{"formula": "gaseous RuF3Cl", "case": "name: chlorotrifluororuthenium", "xc": "r2SCAN-D4//ωB97X-D3(BJ)", "remark": "not checked against measurements; a ground state's spin is unsure; an electronic state is unsure", "vertical ionization energy [eV]": 11.32}
{"formula": "clean Ru(0001) surface", "case": "reaction Ru(EtCp)2 → C14H17Ru* + H* (by C-H scission; Ru(EtCp)2 = bis(ethylcyclopentadienyl)ruthenium) at a full inhibitor layer of butanal (bound by butanal → C4H7O* + ½ H2; 3.8 per nm²), less one molecule per cell,, surface cell area 1.57 nm²", "xc": "r2SCAN+rVV10", "remark": "the inhibitors move aside, over an unknown barrier", "Bader charge of the reacting C atom at the transition state [e]": -0.30, "Bader charge of the reacting H atom at the transition state [e]": -0.02}
{"formula": "a-In–Ga–Zn–O with cation ratio In:Ga:Zn = 1:1:2", "case": "Zn atom (bonded to 4 O; 2.85 Å from the defect) at interstitial H (charge +1; as a hydroxyl; nearest metals Zn at 2.5 Å, Zn at 2.6 Å, In at 2.8 Å, Zn at 2.8 Å and Zn at 2.9 Å)", "xc": "HSE06 on r2SCAN geometries", "remark": "such values missed their lab check; a learned potential made the glass", "quadrupole coupling C_Q of ⁶⁷Zn [MHz]": 28.3}
{"formula": "La,Gd-codoped polar orthorhombic (Pca2_1) ZrO2 with La on 3.12% and Gd on 3.12% of the cation sites and compensating vacancies on 1.56% of the O sites", "case": "σ = 0, single SQS configuration, Zr30LaGdO63", "xc": "HSE06", "remark": "not checked against measurements", "mean optical permittivity": 4.64}
{"formula": "MoOI(ads) on Si-terminated MoSi2(112), tetragonal phase", "xc": "detailed balance with unit sticking on optB88-vdW//rev-vdW-DF2", "remark": "the same calculation in rev-vdW-DF2 missed its lab check on binding energies", "log10 of the desorption rate constant in s⁻¹ (200 °C)": -41.8, "log10 of the desorption rate constant in s⁻¹ (300 °C)": -31.3, "log10 of the desorption rate constant in s⁻¹ (400 °C)": -23.8}
{"formula": "reaction Sc(Me-amd)3(g) → Sc(s) + 3 C2H4(g) + 6 HCN(g) + 9/2 H2(g)", "case": "Me-amd: N,N'-dimethylacetamidinate", "xc": "optB88-vdW//rev-vdW-DF2", "remark": "this method missed its lab check, putting depositions too far uphill", "electronic reaction energy [eV]": 16.03, "reaction free energy with each gas at 1 bar (200 °C) [eV]": 5.79, "reaction free energy with each gas at 1 bar (300 °C) [eV]": 4.00, "reaction free energy with each gas at 1 bar (400 °C) [eV]": 2.21}
{"formula": "unimolecular decomposition of SiF3Br(g) to SiF2Br(g) and F(g)", "xc": "PBE0-D3(BJ)//ωB97X-D3(BJ)", "remark": "not checked against measurements", "bond dissociation energy at 0 K [eV]": 6.54}
{"formula": "adsorbed GeH4 on alpha-quartz SiO2(0001), 9.7 geminal SiOH/nm²", "case": "undissociated, 0.70 molecules/nm²", "xc": "ωB97M-V//r2SCAN+rVV10", "remark": "the same calculation in r2SCAN+rVV10 missed its lab check", "adsorption energy (negative if bound) [eV]": -0.23}
{"formula": "amorphous HfO2 on amorphous SiO2", "case": "O atom (bonded to 1 H at 0.97 Å, 1 Si at 1.71 Å and 1 Hf at 2.21 Å; bonded to the added H; 0.9 Å into the amorphous SiO2 from the interface) at interstitial H (charge +1; 1.7 Å into the amorphous SiO2 from the interface) in a stack", "xc": "PBEsol ΔSCF on HSE06 geometries", "remark": "atoms' shifts narrowly missed their lab check; one small model of the interface; includes this model's interface dipole", "core-level O 1s binding-energy shift (relative to the mean line inside the amorphous HfO2 without the defect) [eV]": 3.27, "initial-state part of the O 1s shift (relative to the mean line inside the amorphous HfO2 without the defect) [eV]": 1.86, "final-state (screening) part of the O 1s shift (relative to the mean line inside the amorphous HfO2 without the defect) [eV]": 1.41}
{"formula": "the gas-phase dissociative ionization e⁻ + ZrHCl3 → ZrCl3⁺ + H + 2 e⁻", "xc": "CCSD(T)//ωB97X-D3(BJ)", "remark": "not checked against measurements", "thermochemical threshold energy at 0 K [eV]": 10.81}
{"formula": "hexagonal La2O3", "case": "V_La–N_O center, charge +1, spin 1/2, on the O site with 4 La at a mean 2.39 Å, about C1 symmetry, nucleus: La with 7 O at 2.35 to 2.68 Å and 1 N at 3.24 Å, 3.24 Å from the atom with the most spin", "xc": "HSE06", "remark": "the isotropic part lacks core polarization", "isotropic ¹³⁹La hyperfine coupling a [MHz]": -1.78, "axial ¹³⁹La hyperfine coupling b (A∥ = a + 2b) [MHz]": 1.12}
{"formula": "one vanadium atom on a free-standing graphene sheet with a 21.8° tilt boundary of 5- and 7-membered carbon rings", "case": "adsorption configuration, supercell of 96 atoms excluding the adatom", "xc": "r2SCAN+rVV10", "work function (on the atom's side) [eV]": 3.80}
{"formula": "amorphous InGaZnO4 (a-InGaZnO4)", "case": "O atom (bonded to 1 In, 1 Ga and 2 Zn; 3.91 Å from the defect) at interstitial H (charge -1; as a hydroxyl; nearest metals Ga at 2.4 Å, Ga at 2.5 Å, Zn at 2.8 Å, Ga at 2.9 Å and Ga at 3.1 Å)", "xc": "r2SCAN", "remark": "such values missed their lab check; a learned potential made the glass; metals trap two of the electrons, and in HSE06 such forms are almost never as stable as charge +1", "quadrupole coupling C_Q of ¹⁷O [MHz]": 3.72, "field-gradient asymmetry η": 0.39}
{"formula": "the transition state of the gas-phase ligand exchange PtCl2(CO)2 + SiH2Cl2 → PtHCl(CO)2 + SiHCl3", "case": "singlet path", "xc": "ωB97X-D3(BJ)", "Pt-Cl distance (breaking bond) [Å]": 2.58, "Pt-Cl Mayer bond order (breaking bond)": 0.36, "Si-H distance (breaking bond) [Å]": 1.59, "Si-H Mayer bond order (breaking bond)": 0.59, "Pt-H distance (forming bond) [Å]": 1.76, "Pt-H Mayer bond order (forming bond)": 0.32}
{"formula": "monoclinic Nb6C5", "case": "r2SCAN cell and atomic positions, with b > a > c", "xc": "HSE06", "product ρλ of resistivity and mean free path (constant mean free path, from the conductivity's mean over directions) [×10⁻¹⁶ Ω m²]": 16.6}
{"formula": "reaction of TaI5 with HCl to form TaClI4 and HI in the gas phase", "xc": "ωB97M-V//ωB97X-D3(BJ)", "remark": "this method missed its lab check on activation energies", "activation enthalpy at 298 K (from separated reactants, singlet path) [kJ/mol]": 17.8}